PET-MAD-S 1.6 (machine-learned potential) run on CaCdMgSi2 (space group I-4m2) (remark: without LO-TO splitting) finished: highest zone-center phonon = 415 cm⁻¹